B hopping along Si⁰-Si²⁺-O at a Si(001)/SiO2 interface, model A (entry 40: Si-Si 2.36 Å, Si-O-Si 144°) with charge +1 by HSE06 (CP2K, on relaxed structures, mesh: 1) -> formation energy (references: atom in bulk crystalline Si, host with the same charge) 1.16 eV
F hopping along Si³⁺-O-Si³⁺ at a Si(110)/SiO2 interface, model D (across 13: Si-O-Si 137°) with charge +1 by DFT-HSE06 -> formation energy (references: atom in bulk crystalline Si, host with the same charge) -2.49 eV, E_final − E_initial for the jump 0.280 eV, migration energy 3.47 eV